| Compound | System | Functional | Product-state bond length of the newly formed H–Ge bond [Å] | Product-state bond length of the newly formed O–Ge bond [Å] |
|---|---|---|---|---|
| bare Ge(100), with buckled dimers (p(2×2)) | reaction MeOH → OMe* + H* (dissociative adsorption), 1.28 nm² cell | r2SCAN+rVV10 | 1.54 | 1.80 |